{"formula": "Hf3Zr3RhSb2", "sg": "P31m", "case": "Ta substituting for Hf, 1 in 9", "xc": "SCAN+rVV10", "electronic density of states near the Fermi level (within about 0.4 eV) [states/eV per atom]": 0.689}
{"formula": "elemental iron", "sg": "Fm-3m", "xc": "LDA", "electronic density of states near the Fermi level (within about 0.4 eV) [states/eV per atom]": 1.634}
{"formula": "ZrTi2Mo", "sg": "P4/mmm", "xc": "r2SCAN+D3(BJ)", "electronic density of states near the Fermi level (within about 0.4 eV) [states/eV per atom]": 1.373}
{"formula": "Zr2InGa2", "sg": "P4/mbm", "case": "Al atom occupying a Ga lattice site (Al_Ga), 1-in-12 replacement", "xc": "r2SCAN+SOC", "electronic density of states near the Fermi level (within about 0.4 eV) [states/eV per atom]": 0.446}
{"formula": "MgGa6Al", "sg": "P4/mmm", "case": "neutral Mg vacancy (V_Mg), 32 atoms per supercell", "xc": "PBEsol", "electronic density of states near the Fermi level (within about 0.4 eV) [states/eV per atom]": 0.401}
{"formula": "LaY3As4", "sg": "Cmmm", "case": "neutral La-on-Y antisite (La_Y) (site 1 of 2), 32 atoms per supercell", "xc": "N12", "electronic density of states near the Fermi level (within about 0.4 eV) [states/eV per atom]": 0.152}
{"formula": "Nb3Ir", "sg": "Pm-3n", "case": "Lu substituting for Ir, 12.5% Lu", "xc": "MS0", "electronic density of states near the Fermi level (within about 0.4 eV) [states/eV per atom]": 0.775}
{"formula": "Sc2Nb3Ge3", "sg": "Amm2", "case": "Sb atom occupying a Ge lattice site (Sb_Ge) (site 2 of 4), 1-in-12 replacement", "xc": "HSE06", "electronic density of states near the Fermi level (within about 0.4 eV) [states/eV per atom]": 0.402}
{"formula": "RuNi6Zn", "sg": "P4/mmm", "case": "neutral interstitial H atom (H_i), 32 atoms per supercell", "xc": "optB86b-vdW", "electronic density of states near the Fermi level (within about 0.4 eV) [states/eV per atom]": 1.335}
{"formula": "MoAl5", "sg": "C2/c", "xc": "r2SCAN+D3(BJ)", "electronic density of states near the Fermi level (within about 0.4 eV) [states/eV per atom]": 0.248}
{"formula": "Ag9ZnIn2", "sg": "P4/mmm", "xc": "HSE06", "electronic density of states near the Fermi level (within about 0.4 eV) [states/eV per atom]": 0.256}
{"formula": "Y3Ru2Al9", "sg": "Immm", "xc": "PBEsol", "electronic density of states near the Fermi level (within about 0.4 eV) [states/eV per atom]": 0.408}
{"formula": "VCu5Al2", "sg": "Pmmm", "case": "neutral Al-on-Cu antisite (Al_Cu) (next to 4 Al, 2 Cu and 2 V), 32 atoms per supercell", "xc": "r2SCAN", "electronic density of states near the Fermi level (within about 0.4 eV) [states/eV per atom]": 0.315, "net magnetic moment of the simulation cell (spin only) [μB]": 0.000, "maximum site-projected spin moment [μB]": 1.968}
{"formula": "La3Te2S", "sg": "P-3m1", "case": "Br atom occupying a Te lattice site (Br_Te), 1-in-8 replacement", "xc": "HSE06", "electronic density of states near the Fermi level (within about 0.4 eV) [states/eV per atom]": 0.517}
{"formula": "Ti3MoRh2", "sg": "P4/mmm", "case": "Mn atom occupying a Ti lattice site (Mn_Ti) (8-fold site), 1-in-12 replacement", "xc": "PBEsol", "electronic density of states near the Fermi level (within about 0.4 eV) [states/eV per atom]": 0.720, "degree of spin polarisation around EF [%]": 0.60, "net magnetic moment of the simulation cell (spin only) [μB]": 4.658, "maximum site-projected spin moment [μB]": 3.763}
{"formula": "La6In2NO", "sg": "Fm-3m", "case": "Sn substituting for In, 1 in 8", "xc": "LDA", "remark": "doubtful", "electronic density of states near the Fermi level (within about 0.4 eV) [states/eV per atom]": 0.612}
{"formula": "Au4AgCu2Sn5", "sg": "P3m1", "case": "neutral Sn vacancy (V_Sn) (site 2 of 5), 36 atoms per supercell", "xc": "PBEsol", "electronic density of states near the Fermi level (within about 0.4 eV) [states/eV per atom]": 0.380}
{"formula": "Au8Ag3In2", "sg": "Cmmm", "xc": "HSE06", "electronic density of states near the Fermi level (within about 0.4 eV) [states/eV per atom]": 0.269}
{"formula": "Sc2GeTe", "sg": "R-3m", "case": "neutral O interstitial, 28-atom cell", "xc": "LDA", "electronic density of states near the Fermi level (within about 0.4 eV) [states/eV per atom]": 0.263}
{"formula": "SrNb5O8", "sg": "P4/m", "xc": "optB86b-vdW", "electronic density of states near the Fermi level (within about 0.4 eV) [states/eV per atom]": 0.205}
{"formula": "SrRhNiGa2", "sg": "I-4m2", "case": "neutral interstitial C atom (C_i), 25 atoms per supercell", "xc": "r2SCAN", "electronic density of states near the Fermi level (within about 0.4 eV) [states/eV per atom]": 0.438}
{"formula": "Ca3Mg2Ga4", "sg": "C2/m", "case": "neutral interstitial H atom (H_i), 27 atoms per supercell", "xc": "HSE06", "electronic density of states near the Fermi level (within about 0.4 eV) [states/eV per atom]": 0.336}
{"formula": "YScAsTe", "sg": "Cm", "xc": "WC", "electronic density of states near the Fermi level (within about 0.4 eV) [states/eV per atom]": 0.444}
{"formula": "V3Mo2Pd", "sg": "P4/mmm", "case": "Ti substituting for V (next to 4 Mo, 4 Pd and 6 V), 1 in 12", "xc": "PBEsol", "electronic density of states near the Fermi level (within about 0.4 eV) [states/eV per atom]": 0.953}
{"formula": "SrY2Sn9", "sg": "P4/mmm", "case": "Hf atom occupying an Y lattice site (Hf_Y), 1-in-4 replacement", "xc": "GAM", "electronic density of states near the Fermi level (within about 0.4 eV) [states/eV per atom]": 0.521}
{"formula": "Au2In3Sb", "sg": "P-4m2", "case": "Cu atom occupying an Au lattice site (Cu_Au), 1-in-8 replacement", "xc": "HSE06", "electronic density of states near the Fermi level (within about 0.4 eV) [states/eV per atom]": 0.321}
{"formula": "Sc3TiIr4", "sg": "P4/mmm", "case": "neutral Ir vacancy (next to 6 Ir, 4 Sc and 4 Ti), 32-atom cell", "xc": "r2SCAN+SOC", "electronic density of states near the Fermi level (within about 0.4 eV) [states/eV per atom]": 0.448}
{"formula": "Y7Co2Te2", "sg": "Imm2", "xc": "r2SCAN+rVV10+SOC", "electronic density of states near the Fermi level (within about 0.4 eV) [states/eV per atom]": 0.854}
{"formula": "FeAu2Ag6", "sg": "P-1", "xc": "HSE06", "electronic density of states near the Fermi level (within about 0.4 eV) [states/eV per atom]": 0.250, "degree of spin polarisation around EF [%]": -9.92, "maximum site-projected spin moment [μB]": 3.595}
{"formula": "Ta3Nb2TiC6", "sg": "P1", "case": "neutral Ta vacancy (V_Ta) (site 3 of 3), 24 atoms per supercell", "xc": "r2SCAN+D3(BJ)-ATM", "electronic density of states near the Fermi level (within about 0.4 eV) [states/eV per atom]": 0.262}
{"formula": "MoTaS2Se2", "sg": "P-6m2", "case": "neutral Ta interstitial, 24-atom cell", "xc": "vdW-DF-cx", "electronic density of states near the Fermi level (within about 0.4 eV) [states/eV per atom]": 0.288}
{"formula": "Sc5Ag4Al", "sg": "P4/mmm", "case": "neutral Sc-on-Ag antisite (Sc_Ag) (14-fold site), 40 atoms per supercell", "xc": "PBEsol", "electronic density of states near the Fermi level (within about 0.4 eV) [states/eV per atom]": 1.022}